Simulation summary

Zn5S4Se (R3m); PET-OMat-S (machine-learned potential); bulk modulus K 66 GPa
HfSn2SSe5 (Cm), sheet, 1 layer; PBE+D3(BJ); electron affinity χ 5.46 eV